- Cu2CdSiSe3S [Cm]: r²SCAN maximum longitudinal piezoelectric stress coefficient 0.25 C m⁻², maximum longitudinal piezoelectric strain constant 3.2 pC/N, largest shear piezoelectric strain coefficient 6.6 pC/N, absolute hydrostatic piezoelectric constant dh 0.9 pC/N, maximum longitudinal g coefficient 33.2 mV m/N, max. thickness-mode k² 0.6 %